Simulation summary

crystal, space group, method, theoretical lowest direct bandgap [eV], crystallographic density Dx [g/cm3], energy relative to competing phases [meV/atom], expt.
monoclinic strontium carbonate (SrCO3), #11, HSE06, 6.65, 3.62, 12, "SrCO3 (strontianite, Pnma): density = 3.7 g/cm³"